Computed values

r2SCAN meta-GGA predicts that Hf5ZrO2 (space group C2) has an avg. distance from Zr to its 2 NNs of 2.278 Å and an avg. distance from Hf to its 2 NNs of 2.237 Å.